Calculated properties

The Ir(Nb) defect (site 2 of 2) in NbSe2 [P63/mmc] (1/12 substitution) was studied in optB86b-vdW, where its N(E) within ~0.4 eV of E_F equals 0.608 states/eV per atom. Within DFT-HSE06, the Si(Ge) defect in AgNiCaGe [P4/nmm] (1/8 substitution) is found to have a N(E) within ~0.4 eV of E_F of 0.416 states/eV per atom. Within rev-vdW-DF2, TaZr3N2 [Cmcm] is found to have a N(E) within ~0.4 eV of E_F of 0.456 states/eV per atom. Within EV93, NiMn5 [P-62m] is found to have a N(E) within ~0.4 eV of E_F of 1.277 states/eV per atom.